Crystal, Case, Method, Result
second transition state in the aqueous cleavage of the Ge-O bond of Ge(OH)3-OSiH3 (a cluster model of SiGe's oxide) by H3PO4, "6 further explicit waters, etchant at 1 mol/L, associative path; at this point: H transfer", ωB97M-V/SMD//B3LYP-D4, Wiberg bond index of the Ge–O bond to the leaving group 0.43; IAO atomic charge at the Ge centre 1.74 e; IAO partial charge of the leaving oxygen atom -0.88 e
second intermediate in the aqueous cleavage of the Ge-O bond of Ge(OH)3-OSiH3 (a cluster model of SiGe's oxide) by oxalic acid, "3 further explicit waters, etchant at 1 mol/L, associative path; at this point: adduct", ωB97M-V/SMD//B3LYP-D4, Wiberg bond index of the Ge–O bond to the leaving group 0.71; IAO atomic charge at the Ge centre 1.74 e; IAO partial charge of the leaving oxygen atom -0.98 e
third intermediate in the aqueous cleavage of the Ge-O bond of Ge(OH)2F-OSiH3 (a cluster model of SiGe's oxide) by OH⁻, "3 further explicit waters, etchant at 1 mol/L, associative path; at this point: adduct", ωB97M-V/SMD//B3LYP-D4, Wiberg bond index of the Ge–O bond to the leaving group 0.56; IAO atomic charge at the Ge centre 1.75 e; IAO partial charge of the leaving oxygen atom -1.00 e
the first intermediate in the aqueous cleavage of the Ge-O bond of Ge(OGeH3)(OH)2-OGeH3 (a cluster model of GeO2) by H2O2 (keeping its O-O bond), "3 further explicit waters, etchant at 1 mol/L, associative path; at this point: adduct", ωB97M-V/SMD//B3LYP-D4, Wiberg bond index of the Ge–O bond to the leaving group 0.55
first reaction intermediate formed when H3PO4 breaks the Ge-O bond of Ge(OGeH3)(OH)2-OGeH3 (a model cluster for GeO2) in water, "3 further explicit waters, etchant at 1 mol/L, associative path; at this point: adduct", ωB97M-V/SMD//B3LYP-D4, Wiberg bond index of the Ge–O bond to the leaving group 0.66; IAO atomic charge at the Ge centre 1.73 e; IAO partial charge of the leaving oxygen atom -0.92 e
"2nd TS of Ge-O scission in GeO2 wet etching (etchant H3PO4, water solvent, cluster model Ge(OH)3-OGe(OH)3)", "no further explicit waters, etchant at 1 mol/L, associative path; at this point: Ge-O breaks", ωB97M-V/SMD//B3LYP-D4, Wiberg bond index of the Ge–O bond to the leaving group 0.13; IAO atomic charge at the Ge centre 1.79 e; IAO partial charge of the leaving oxygen atom -0.82 e
first transition state for Ge–O bond cleavage in Ge(OH)3-OGe(OH)3 (GeO2 cluster model) by HF in water, "2 further explicit waters, etchant at 1 mol/L, associative path; at this point: Ge-F forms and H transfer", ωB97M-V/SMD//B3LYP-D4, Wiberg bond index of the Ge–O bond to the leaving group 0.72; IAO atomic charge at the Ge centre 1.77 e; IAO partial charge of the leaving oxygen atom -0.93 e; Wiberg bond index of the forming Ge–F bond 0.17
solute GeH(SiH3)2-OH in liquid H2O, "unreacted, with the bond to be attacked shown as a dash", ωB97M-V/SMD//B3LYP-D4, "Wiberg bond index of the Ge–O bond to the leaving group 0.73; IAO atomic charge at the Ge centre 0.50 e; IAO partial charge of the leaving oxygen atom -0.89 e; HOMO energy -9.269 eV; LUMO energy level (E_LUMO, potentially a diffuse state) 0.856 eV"
second activated complex formed when an aqueous HF2⁻ ion cleaves the germanium–oxygen bond of the GeO model compound Ge(OH)-OGeOH, "3 further explicit waters, etchant at 1 mol/L, associative path; at this point: H transfer", ωB97M-V/SMD//B3LYP-D4, Wiberg bond index of the Ge–O bond to the leaving group 0.56; IAO atomic charge at the Ge centre 0.84 e; IAO partial charge of the leaving oxygen atom -0.82 e